* Ge in Fd3̄m, substitutional Sb on the Ge site at the 90° Shockley partial dislocation, Burgers vector 1/6⟨112⟩, line along ⟨110⟩, glide plane (111), core structure: glide set, with the double-period reconstruction, one defect per 16.1 Å of line: r²SCAN nearest-neighbor distance of Sb at the dislocation core, charge state +1 2.61 Å, net atomic charge of Sb at the dislocation core from Löwdin population analysis, charge state +1 0.31 e, separation between the most favourable binding site and the centre of the dislocation core in charge state +1 3.1 Å, excess Voronoi volume of its most stable site in the clean dislocation core, for charge state +1 3.1 %
* Ru in P6₃/mmc, substitutional Sb on the Ru site at a prismatic ⟨a⟩ edge dislocation, b = 1/3⟨11-20⟩, ξ ∥ [0001], gliding on (11̄00), periodic images of the defect 8.5 Å apart along the line: PBEsol Sb nearest-neighbour distance in bulk 2.69 Å, Löwdin charge of Sb in the bulk 0.13 e